Computed values

When Pt on Si's site next to S on Si's site in diamond cubic Si (Fd-3m) (net spin 0 μB at charge +2 and 1 μB at charge +1) is calculated with HISS (remark: such barriers missed their lab check, and real ones can be far lower), the activation barrier for capture of an electron at charge +2, Marcus model is 1.40 eV, the ΔEb for hole capture, q = +1 (classical, from potential energy curves along the configuration coordinate) is 0.11 eV and the non-radiative hole-capture barrier by Marcus theory, starting from charge state +1 is 0.12 eV.